DFT results

## amorphous InGaZnO4 of low density (5.53 g/cm³), Ga atom (bonded to 4 O; 3.87 Å from the defect) at an O vacancy holding one H (charge +1; as H on metal; the missing O was bonded to 1 In, 1 Ga and 1 Zn; nearest metals Zn at 1.9 Å, In at 2.1 Å, Ga at 2.7 Å, Zn at 3.4 Å and Zn at 3.4 Å)
LAK on r2SCAN geometries results
remark: such values missed their lab check; a learned potential made the glass; includes a lasting rearrangement of the glass
gallium-71 quadrupolar coupling C_Q: 16.7 MHz

## amorphous In-Ga-Zn-O (In:Ga:Zn = 2:3:1), Ga atom (neighbours O at 1.81, 1.86 and 1.88 Å; H at 1.60 Å; nearest metal Zn at 3.06 Å; 1.6 Å from the defect) at an O vacancy holding one H (charge +1; as H on metal; the missing O was bonded to 2 In, 1 Ga and 1 Zn; nearest metals Ga at 1.8 Å, In at 2.1 Å, Zn at 2.5 Å, In at 2.5 Å and In at 3.6 Å)
r2SCAN results
remark: such values missed their lab check; a learned potential made the glass
gallium-71 quadrupolar coupling C_Q: -13.8 MHz
asymmetry parameter of the nuclear quadrupole interaction: 0.87